At the r2SCAN+rVV10 level, Br4 Se4 W3 (P3m1, #156) shows a heat of formation of -0.63 eV/atom. According to PBEsol+DMFT at 600 K, paramagnetic, BaCoN (P63/mmc) (double counting: following, kelvin: 600) has a PM-state E_gap (DMFT) of 0.0 eV, a largest long-time local moment (z component, paramagnetic DMFT) of 0.8 μ_B and a largest DMFT instantaneous on-site magnetic moment (z component) of 1.65 μ_B.